DFT results

## LuSi [Cmcm, #63]
PBEsol + defect scattering theory results
remark: not checked against measurements; this defect holds the excess only below a site fraction of about 2e-15 at 400 °C
dilute-limit residual resistivity increase per at.% of excess Si, off-stoichiometry accommodated by vacancies on the Lu sublattice: 83.8 μΩ cm

## RhSi [P2_13, #198]
RPBE + defect scattering theory results
remark: not checked against measurements; only the initial slope, as a whole at.% may add far less
dilute-limit residual resistivity increase per at.% of excess Si, off-stoichiometry accommodated by vacancies on the Rh sublattice: 194 μΩ cm